Computed values

compound; symmetry; theory; computed band gap [eV]
AuCu2VSe4; P-42m; HSE06; 1.4